First-principles data

Formula & Symmetry & System & Theory & Remark & Result & experiment \\
\hline
CaF$_{6}$Rh & R$\bar{3}$ & - & DFT (PBEsol) & doubtful & unit-cell parameter a 5.448 Å & - \\
F$_{6}$FeNi & R$\bar{3}$ & - & MVS & doubtful: the cells may be in different spin or electronic states, so their differences needn't come from the stated change & mean density of states in a window of roughly ±0.2 eV centred on E$_{F}$ 0.218 states/eV per atom; spin polarization near the Fermi level 99.15 % & - \\
C$_{2}$Lu$_{2}$N$_{4}$O & C2/c & biaxial ε$_{∥}$ = -1%, (001) plane & hybrid DFT (HSE06) & - & unit-cell parameter a 12.52 Å; b 5.726 Å; length of lattice vector c 5.793 Å; volumetric mass density 7.338 g/cc; avg. NN distance r$_{NN}$ 1.563 Å; distance from nitrogen to the closest atom in its first coordination shell 1.218 Å & - \\
BiCu$_{2}$LaO$_{4}$ & P$\bar{3}$m1 & - & hybrid DFT (HSE06) & - & theoretical band-gap energy 2.25 eV & - \\
BiNaO$_{6}$Ti$_{2}$ & C2/m & - & DFT (PBEsol) & - & transverse acoustic velocity v$_{T}$ in polycrystalline form 2.867 km s⁻¹; Debye temperature from elastic constants 383.4 K & - \\
GeO$_{8}$Ti$_{2}$Zr & I$\bar{4}$2m & - & DFT (r2SCAN) & - & volumetric mass density 5.280 g/cc; avg. NN distance r$_{NN}$ 1.867 Å; unit-cell parameter a 4.820 Å; length of lattice vector c 10.49 Å; mean bond length between the Ti site and its 4 nearest neighbours 1.917 Å & - \\
CoNi$_{4}$W$_{3}$ & P4/mmm & constrained to the Fe$_{3}$CoNi$_{4}$ lattice & DFT (PBEsol) & - & mean density of states in a window of roughly ±0.2 eV centred on E$_{F}$ 0.998 states/eV per atom; spin polarization near the Fermi level -37.08 %; maximum atom-resolved spin moment 1.400 Bohr magnetons; orbital magnetic moment μ$_{L}$ of the most magnetic species 0.064 Bohr magnetons & - \\
MoReSe$_{8}$VW & Pmm2 & - & vdW-DF & - & mean density of states in a window of roughly ±0.4 eV centred on E$_{F}$ 0.541 states/eV per atom & - \\
S$_{3}$Sc$_{2}$ & Fddd & - & DFT (PBEsol) & - & average volume per atom 20.6 Å3/atom & - \\
Mg$_{8}$SeTe$_{7}$ & Fmm2 & biaxial ε$_{∥}$ = +1.5%, (100) plane & DFT (r2SCAN) & - & average volume per atom 33.2 Å3/atom & - \\
Mg$_{2}$PbSe$_{4}$Sn & P2/m & - & PET-OMat-S (machine-learned potential) & without LO-TO splitting & maximum zone-center phonon frequency (no LO-TO splitting) 217 cm^-1 & - \\
BaO$_{2}$Pb & P4/mmm & - & HISS & without LO-TO splitting & maximum zone-center phonon frequency (no LO-TO splitting) 285 cm^-1 & - \\
Pt$_{2}$S$_{3}$Se$_{3}$Sn & P3m1 & biaxial ε$_{∥}$ = -2.4%, (0001) plane & HSE06+D3 & - & strain component in the direction normal to (0001) 3.780 % & - \\
ZrSi3C2Ge2 & Cm & at 1.5 GPa & DFT (PBEsol) & - & mean density of states in a window of roughly ±0.2 eV centred on E$_{F}$ 0.129 states/eV per atom & - \\
ThCr2Si2-type BaRh2As2 & I4/mmm & +1% uniaxial strain along [001] & WC & - & average volume per atom 21.0 Å3/atom & - \\
Cu$_{2}$HfSSe$_{2}$ & C2/m & +1.2% [010] uniaxial strain & hybrid DFT (HSE06) & - & maximum first-shell Se–neighbour separation r$_{max}$ 2.851 Å; mean transverse normal strain -0.354 % & - \\
B$_{3}$Ga$_{4}$N$_{7}$ & R3m & - & DFT (PBEsol) & - & average volume per atom 9.0 Å3/atom & - \\
Fe$_{3}$In$_{4}$ & C2/m & at p = 16 GPa & DFT (PBEsol) & - & maximum first-shell In–neighbour separation r$_{max}$ 2.831 Å; volume change -13.94 % & - \\
CSi$_{13}$ & Imm2 & - & DFT (r2SCAN) & - & formation energy per atom 0.09 eV/atom & - \\
Y4Li4Se3STe4 & Pm & - & PET-MAD-S 1.6 (machine-learned potential) & - & formation energy per atom -1.73 eV/atom & - \\
Cl$_{5}$Na$_{2}$SbY$_{2}$ & I4/mmm & at p = 1 GPa & r2SCAN+D3(BJ) & - & unit-cell parameter a 5.770 Å; length of lattice vector c 16.95 Å; volumetric mass density 3.076 g/cc; avg. NN distance r$_{NN}$ 2.729 Å; mean bond length between the Y site and its 6 nearest neighbours 2.792 Å & - \\
AgCuMgSe$_{2}$SiTe$_{2}$ & C2 & - & DFT (PBEsol) & - & formation energy per atom -0.35 eV/atom & - \\
Zn5HgS6 & P1 & on the lattice of Zn5HgSe6 & DFT (r2SCAN) & - & median ħω of optical transitions 6.263 eV & - \\
TaIrCo4 & F-43m & - & DFT (PBEsol) & without LO-TO splitting & maximum zone-center phonon frequency (no LO-TO splitting) 395 cm^-1 & - \\
PdY$_{3}$Zn$_{2}$ & P4/mmm & - & WC & doubtful: it includes the strain energy of another functional's geometry & formation energy per atom -0.55 eV/atom & - \\
STeZn$_{2}$ & R3m & - & hybrid DFT (HSE06) & - & theoretical band-gap energy 1.30 eV & ZnS0.5Te0.5 (alloy): band gap = 2.36 eV \\
AgAl$_{2}$CuO$_{4}$ & P$\bar{6}$m2 & - & MACE-MPA-0 (machine-learned potential) & - & elastic modulus C$_{44}$ 35.14 GPa; Poisson's ratio ν$_{H}$ in the Hill approximation 0.308 & - \\
BaTa2As2O11 & R-3m & +4.5% shear strain between [1-100] and [11-20] & SevenNet-l3i5 (machine-learned potential) & - & strain energy 5.152 meV per atom; shear component of the stress tensor 2.258 GPa & - \\
Ti2ZnBr4 & C2/m & on the lattice of Ti2HgBr4 & hybrid DFT (HSE06) & - & theoretical min. direct gap 0.724 eV & - \\
Co6BSn2 & P-62m & on the lattice of Co6BGe2 & DFT (r2SCAN) & - & mean density of states in a window of roughly ±0.2 eV centred on E$_{F}$ 0.812 states/eV per atom; spin polarization near the Fermi level -68.09 %; maximum atom-resolved spin moment 1.276 Bohr magnetons & - \\
N$_{6}$SiW$_{5}$ & P3m1 & - & DFT (r2SCAN) & - & elastic modulus C$_{33}$ 603.4 GPa; elastic modulus C$_{44}$ 71.69 GPa; Poisson's ratio ν$_{H}$ in the Hill approximation 0.381; longitudinal wave velocity of the polycrystalline aggregate 5.736 km s⁻¹; transverse acoustic velocity v$_{T}$ in polycrystalline form 2.515 km s⁻¹; Debye temperature from elastic constants 377.4 K & - \\
AuLa$_{3}$N$_{3}$ & P4/mmm & - & vdW-DF-C09 & - & mean density of states in a window of roughly ±0.2 eV centred on E$_{F}$ 0.268 states/eV per atom & - \\